* hexagonal GaN, (Mn_Ga–B_Ga) defect complex, charge 0, spin 2, about C1 symmetry, nucleus: Mn with 4 N at 1.98 to 2.00 Å, part of the defect and with the most spin: r²SCAN on HSE06 geometries (remark: transition-metal guests' couplings missed their lab check; the orbital term is left out, and may be large) isotropic ⁵⁵Mn hyperfine coupling a -68.2 MHz, axial ⁵⁵Mn hyperfine coupling b (A∥ = a + 2b) 16.0 MHz